NbCo2Fe (P4/mmm)
functional: GGA-PBEsol
remark: not the ground state
MAE density (easy axis if positive): -0.025 MJ/m³
orbital moment m_orb of the most strongly magnetic element: 0.052 μ_B
VRH Poisson's ratio: 0.341
isotropic aggregate V_P: 5.919 km/s
v_t (polycrystal): 2.908 km/s
Debye temperature from elastic wave velocities: 421.1 K

Fe2Co3PdNi2 (Cmmm)
functional: DFT-LDA
MAE density (easy axis if positive): 0.053 MJ/m³
orbital moment m_orb of the most strongly magnetic element: 0.060 μ_B
VRH Poisson's ratio: 0.305
isotropic aggregate V_P: 6.362 km/s
v_t (polycrystal): 3.373 km/s
Debye temperature from elastic wave velocities: 507.7 K

CaFe2B2 (I4/mmm)
functional: GGA-PBEsol
MAE density (easy axis if positive): 0.081 MJ/m³
orbital moment m_orb of the most strongly magnetic element: 0.018 μ_B
VRH Poisson's ratio: 0.216
isotropic aggregate V_P: 6.155 km/s
v_t (polycrystal): 3.704 km/s
Debye temperature from elastic wave velocities: 524.1 K